First-principles data

- zinc-blende silicon carbide, Si-site Hf (Hf_Si), neutral: PBEsol (partly with r2SCAN force constants) + T-matrix (remark: not checked against measurements; from a small supercell, whose images affect the defect strongly) lowest resonance frequency of phonon scattering from scattering phase shifts, sharp and broad resonances alike 3.5 THz